Computed values

CrPdSbO₆ (P4₂nm) (at 600 K) was studied in r2SCAN+U, where its frequency at which the normalised accumulated lattice thermal conductivity reaches 50% equals 104 1/cm and its frequency at which the normalised accumulated lattice thermal conductivity reaches 90% equals 220 1/cm. Cr₃NiS₆ (R-3) (at 300 K) was studied in r2SCAN, where its frequency at which the normalised accumulated lattice thermal conductivity reaches 50% equals 69 1/cm and its frequency at which the normalised accumulated lattice thermal conductivity reaches 90% equals 138 1/cm. MgMn₂P₂O₈ (P-1) (at 600 K) was studied in r2SCAN+U, where its frequency at which the normalised accumulated lattice thermal conductivity reaches 50% equals 67 1/cm and its frequency at which the normalised accumulated lattice thermal conductivity reaches 90% equals 241 1/cm. Li₂TeO₃ (C2/c) (at 300 K) was studied in r2SCAN+rVV10, where its frequency at which the normalised accumulated lattice thermal conductivity reaches 50% equals 60 1/cm and its frequency at which the normalised accumulated lattice thermal conductivity reaches 90% equals 250 1/cm. PdMg₂F₈ (C2/m) (at 300 K) was studied in r2SCAN, where its frequency at which the normalised accumulated lattice thermal conductivity reaches 50% equals 59 1/cm and its frequency at which the normalised accumulated lattice thermal conductivity reaches 90% equals 212 1/cm. Within r2SCAN, AlRhFeTi (F-43m) (at 300 K) is found to have a frequency at which the normalised accumulated lattice thermal conductivity reaches 50% of 134 1/cm and a frequency at which the normalised accumulated lattice thermal conductivity reaches 90% of 256 1/cm. CdCl2-type NiI₂ (R-3m) (at 600 K) was studied in r2SCAN+U+rVV10, where its frequency at which the normalised accumulated lattice thermal conductivity reaches 50% equals 54 1/cm and its frequency at which the normalised accumulated lattice thermal conductivity reaches 90% equals 91 1/cm. WCaO₄ (P2/c) (at 600 K) was studied in r2SCAN, where its frequency at which the normalised accumulated lattice thermal conductivity reaches 50% equals 72 1/cm and its frequency at which the normalised accumulated lattice thermal conductivity reaches 90% equals 636 1/cm.